{"compound": "NbRhCuIn(110) slab", "space_group": "F-43m", "system": "d_slab = 8.9 Å", "method": "BLYP", "remark": "doubtful: it includes the strain energy of another functional's geometry", "surface energy [J/m2]": 1.14}
{"compound": "wolframite-type InVO4", "space_group": "P2/c", "system": "Cu substituting for In, 1 in 4", "method": "rMS-RPBEl", "remark": "doubtful", "calculated widest gap near the Fermi level [eV]": 0.939}
{"compound": "Ba2V3O9", "space_group": "P2_1", "system": "point defect Mo_{V} (site 2 of 3), substituted fraction x = 1/6", "method": "DFT-HSE06", "net spin moment of the cell [μB]": 3}
{"compound": "Zr4Bi3", "space_group": "I-43d", "system": "neutral point defect Zr_{i}, calculated in a cell of 28 atoms", "method": "DFT-r2SCAN", "density of states within about 0.4 eV of the Fermi level [states/eV per atom]": 0.661}
{"compound": "WRhPt14", "space_group": "P4/mmm", "system": "neutral point defect V_{Pt} (site 1 of 5), calculated in a cell of 32 atoms", "method": "DFT-PBEsol", "density of states within about 0.4 eV of the Fermi level [states/eV per atom]": 1.250}
{"compound": "Mg2YPd3", "space_group": "P4/mmm", "system": "neutral O interstitial, 24-atom cell", "method": "DFT-HSE06", "density of states within about 0.4 eV of the Fermi level [states/eV per atom]": 0.309}
{"compound": "Ba2ZnAl", "space_group": "R3m", "method": "DFT-PBEsol", "density of states within about 0.2 eV of the Fermi level [states/eV per atom]": 1.146, "mean Fermi velocity [10⁵ m/s]": 2.338, "shear modulus (Hill average) [GPa]": 4.70, "Young's modulus (Hill average) [GPa]": 12.58, "elastic constant C11 [GPa]": 24.52, "elastic constant C12 [GPa]": 8.71}
{"compound": "ordered Sn0.5Ge0.5In2Te4", "space_group": "C2/m", "system": "2D sheet, layer count 2", "method": "DFT-HSE06", "remark": "doubtful: this k-mesh is coarse for a metal", "electron affinity [eV]": 4.85}
{"compound": "In2SSe2", "system": "point defect As_{Se} (site 1 of 2) in a sheet, substituted fraction x = 1/8", "method": "LAK", "remark": "doubtful", "electron affinity [eV]": 4.83}
{"compound": "ordered In0.375Ga0.625N", "space_group": "Pm", "method": "DFT-r2SCAN", "lattice constant a [Å]": 5.387, "lattice constant b [Å]": 3.303, "lattice constant c [Å]": 11.56}
{"compound": "Nb3B4", "space_group": "Immm", "method": "DFT-PBEsol", "formation energy [eV/atom]": -0.85}
{"compound": "Nb3W", "space_group": "R-3m", "method": "DFT-r2SCAN", "volume [Å³/atom]": 17.3}